Computed values

reaction Mo(PhMe)2* → Mo(PhMe)* + PhMe* on Mo(110) precovered with 9.1 H per nm², 1.75 nm² cell
functional: harmonic transition-state theory on r²SCAN+rVV10//rev-vdW-DF2
remark: the same calculation in rev-vdW-DF2 missed its lab check on clean surfaces' barriers; the path may rise further; only an estimate, as no saddle converged; may be too fast, as any rise to the separated fragments isn't counted
log10 k_f(200 °C) in s⁻¹: 4.7
log10 k_f(300 °C) in s⁻¹: 5.9
log10 k_f(400 °C) in s⁻¹: 6.8